First-principles data

At the HSE06+SOC level, electrons in the conduction band of KYO₂ (R-3m) shows a highest power factor over relaxation time (300 K) of 12 ×10¹⁰ W/(m K² s), a highest power factor over relaxation time (600 K) of 35 ×10¹⁰ W/(m K² s) and a highest power factor over relaxation time (900 K) of 66 ×10¹⁰ W/(m K² s).